With r2SCAN, we obtain for Bi₃Se₃O (P6₃/m, hexagonal) a cell length a of 8.693 angstrom, a unit-cell parameter c of 6.108 angstrom, a volumetric mass density of 7.310 g/cc, a mean nearest-neighbor separation of 2.504 angstrom and a shortest interatomic distance of 2.212 angstrom.

With PBEsol, we obtain for an Ag dopant on a Ni site (site 3 of 3) in Ni₃Pd₂Co₃ (P3m1, trigonal) (8.33% Ag-doped) a cell length a of 2.579 angstrom, a unit-cell parameter c of 16.46 angstrom, a mean dopant-site bond length (CN = 12) of 2.567 angstrom and an atomic volume change ΔΩ/Ω_0 of 1.671 %.

With r2SCAN+D3(BJ), we obtain for TiHfSSe₃ (Pm, monoclinic) a cell length a of 6.054 angstrom, a b of 3.619 angstrom, a unit-cell parameter c of 6.265 angstrom, a volumetric mass density of 5.992 g/cc, a mean nearest-neighbor separation of 2.520 angstrom and a conventional unit-cell parameter β of 90.08 °.

With r2SCAN, we obtain for Bi₂La₂Cs₂Se (I4/mmm, tetragonal) a cell length a of 5.756 angstrom, a unit-cell parameter c of 19.58 angstrom, a volumetric mass density of 5.328 g/cc, a mean nearest-neighbor separation of 3.285 angstrom and an average distance between Se and its 4 nearest neighbours of 2.878 angstrom.

With HSE06, we obtain for a Zn dopant on a Cu site in AlCuCl₄ (I4̄, tetragonal) (12.5% Zn-doped) a cell length a of 5.872 angstrom, a unit-cell parameter c of 10.01 angstrom, a mean dopant-site bond length (CN = 4) of 2.699 angstrom and an atomic volume change ΔΩ/Ω_0 of 3.248 %.

Calculations on AlNi₃Ca₂Si₄ (P4̄m2, tetragonal) with r2SCAN yield a cell length a of 3.944 angstrom and a unit-cell parameter c of 10.01 angstrom.

Calculations on a (001) thin film of Zr₈Sc (~9 Å thick) with PBEsol yield a cell length a of 9.531 angstrom, a mean nearest-neighbor separation of 3.012 angstrom and a thickness excluding van der Waals radii of 6.793 angstrom.

With r2SCAN, we obtain for an Al dopant on a Ge site (next to 2 C and 2 Ge) in Ge₄SiC (I4̄m2, tetragonal) (1/20 substitution) a cell length a of 3.691 angstrom, a unit-cell parameter c of 16.13 angstrom, a mean dopant-site bond length (CN = 4) of 2.278 angstrom and an atomic volume change ΔΩ/Ω_0 of -0.344 %.

With r2SCAN, we obtain for a Zn dopant on a Mg site in SnAg₂MgTe₄ (I4̄2m, tetragonal) (1/5 substitution) a cell length a of 6.397 angstrom, a unit-cell parameter c of 13.04 angstrom, a mean dopant-site bond length (CN = 4) of 2.692 angstrom and an atomic volume change ΔΩ/Ω_0 of -0.904 %.

With HSE06, we obtain for InSc₂Y₂N₅ (C2, monoclinic) a cell length a of 5.705 angstrom, a b of 16.66 angstrom, a unit-cell parameter c of 5.738 angstrom, a volumetric mass density of 5.846 g/cc, a mean nearest-neighbor separation of 2.290 angstrom and a conventional unit-cell parameter β of 109.5 °.

With r2SCAN, we obtain for a Si dopant on an Al site in Al₂Pt₃Sr (P6/mmm, hexagonal) (8.33% Si-doped) a cell length a of 5.694 angstrom, a unit-cell parameter c of 3.885 angstrom, a mean dopant-site bond length (CN = 6) of 2.484 angstrom and an atomic volume change ΔΩ/Ω_0 of -0.339 %.

Calculations on a (100) film of Zr2Nb (about 8 Å thick) with PBEsol yield a cell length a of 3.308 angstrom, a b of 11.30 angstrom, a mean nearest-neighbor separation of 2.857 angstrom and a thickness excluding van der Waals radii of 6.462 angstrom.

With r2SCAN, we obtain for TiLaO₃ (C2/m, monoclinic) a cell length a of 13.19 angstrom, a b of 3.883 angstrom, a unit-cell parameter c of 5.896 angstrom, a volumetric mass density of 5.169 g/cc, a mean nearest-neighbor separation of 2.023 angstrom and a conventional unit-cell parameter β of 92.76 °.

With r2SCAN, we obtain for Ti₂LaBaN₅ (P4/mmm, tetragonal) a cell length a of 3.979 angstrom, a unit-cell parameter c of 8.122 angstrom, a volumetric mass density of 5.707 g/cc, a mean nearest-neighbor separation of 2.147 angstrom and an average distance between Ti and its 5 nearest neighbours of 2.019 angstrom.

Calculations on GaAl6P3As4 (P-1) with r2SCAN yield a cell length a of 3.647 angstrom, a b of 6.346 angstrom and a unit-cell parameter c of 11.05 angstrom.

With r2SCAN, we obtain for an In dopant on a Si site in stannite ZnCu₂SiTe₄ (I4̄2m, tetragonal) (1/4 substitution) a cell length a of 5.996 angstrom, a unit-cell parameter c of 12.04 angstrom, a mean dopant-site bond length (CN = 4) of 2.771 angstrom and an atomic volume change ΔΩ/Ω_0 of 1.706 %.

Calculations on Sn₄TaTi (I4/mcm, tetragonal) with r2SCAN yield a cell length a of 6.922 angstrom and a unit-cell parameter c of 11.30 angstrom.

Calculations on a Ta dopant on a Ni site in O1-NiO₂ (1/9 substitution) with r2SCAN+D3(BJ) yield a cell length a of 2.820 angstrom, a mean dopant-site bond length (CN = 6) of 1.983 angstrom and an atomic volume change ΔΩ/Ω_0 of 3.966 %.

With r2SCAN, we obtain for AgCa₂ (I4/mmm, tetragonal) a cell length a of 3.712 angstrom and a unit-cell parameter c of 13.40 angstrom.

Calculations on HgRhF6 (R-3) with r2SCAN yield a cell length a of 5.146 angstrom and a unit-cell parameter c of 14.64 angstrom. As measured, it has a = 5.133 Å (LiSbF6 type).

Calculations on Zn substituting for Ga (site 3 of 4) in CdGa5Al5O16 (Cm) (1 in 5) with r2SCAN yield a cell length a of 10.08 angstrom, a b of 5.873 angstrom, a unit-cell parameter c of 9.832 angstrom, a mean dopant-site bond length (CN = 6) of 2.074 angstrom and an atomic volume change ΔΩ/Ω_0 of 0.527 %.

With r2SCAN, we obtain for Ge substituting for Sn in Sc5Sn3 (P63/mcm) (16.7% Ge) a cell length a of 8.345 angstrom, a unit-cell parameter c of 6.067 angstrom, a mean dopant-site bond length (CN = 11) of 3.079 angstrom and an atomic volume change ΔΩ/Ω_0 of -2.303 %.

Calculations on a (0001) film of Cu3Sn (about 8 Å thick) with PBEsol yield a cell length a of 5.495 angstrom, a mean nearest-neighbor separation of 2.600 angstrom and a thickness excluding van der Waals radii of 6.723 angstrom.

Calculations on Ga₃IrY₂ (P6₃/mmc, hexagonal) with r2SCAN yield a cell length a of 5.477 angstrom and a unit-cell parameter c of 8.583 angstrom.